Calculated properties

| crystal | symmetry | case | method | result |
|---|---|---|---|---|
| F<sub>8</sub>GeTh | Pm, monoclinic | - | r2SCAN+rVV10 | ρ<sub>calc</sub> 5.18 g/cm³; E<sub>hull</sub> (compound itself excluded from the hull) 20 meV per atom; cohesion energy 5.24 eV/atom |
| tungsten rhenium silicide W<sub>3</sub>ReSi<sub>8</sub> | P4/mmm, tetragonal | - | DFT (r2SCAN) | ρ<sub>calc</sub> 10.01 g/cm³; E<sub>hull</sub> (compound itself excluded from the hull) 37 meV per atom; cohesion energy 6.03 eV/atom; DOS at E<sub>F</sub> 0.17 per eV per atom |
| PdPtCuZn intermetallic | I4/mmm, tetragonal | - | r2SCAN+rVV10 | atomic volume 13.4 A^3/atom |
| K2OsTaO6 | Fm-3m | transition: Néel | r2SCAN fit to orders, Monte Carlo | Néel temperature from energy mapping 150 K |
| titanium nickel antimonide Ti<sub>4</sub>NiSb<sub>4</sub> | C2/m, monoclinic | - | DFT (r2SCAN) | ΔH<sub>f</sub> -0.53 eV/atom |
| potassium magnesium nickel oxide K<sub>2</sub>MgNi<sub>3</sub>O<sub>8</sub> | C2/m, monoclinic | - | r2SCAN+rVV10 | magnetization M 0.00 μB/atom |
| francium indium bromide Fr<sub>2</sub>InBr<sub>5</sub> | P4/mmm, tetragonal | - | DFT (r2SCAN) | ρ<sub>calc</sub> 4.64 g/cm³; E<sub>hull</sub> (compound itself excluded from the hull) 8 meV per atom |
| CaF<sub>2</sub>·6H<sub>2</sub>O | R-3, rhombohedral | - | G0W0@r2SCAN, before the exciton | one-shot GW bandgap before subtracting the exciton binding energy 10.02 eV |
| NaTaN2 | R-3m | - | DFT (r2SCAN) | ΔH<sub>f</sub> -1.12 eV/atom |
| strontium lead manganese oxide Sr<sub>3</sub>Pb<sub>2</sub>Mn<sub>5</sub>O<sub>15</sub> | R-3m, rhombohedral | - | r2SCAN+U | max. atomic moment 2.55 μB; saturation magnetisation μ_0M_s 0.00 T; E(lowest non-FM order) − E(FM) -58 meV per magnetic atom |
| INa<sub>2</sub>NiO<sub>6</sub> | P1, triclinic | pair: Na Ni | a learned potential | minimum ΔE<sub>swap</sub> for one atom pair (MLIP energies and geometries, no DFT relaxation) 1.64 eV; MLIP energy of the most stable alternative ordering relative to the crystal (smallest cells, or any cell if clearly below the crystal, relaxed with the MLIP but not DFT) 132 meV per atom |
| lithium fluoride (LiF) | P4<sub>2</sub>/mnm, tetragonal | compare: structure | PBEsol against the same structure | PBEsol total energy minus that of the lower structure in the attempt's report 30 meV per atom |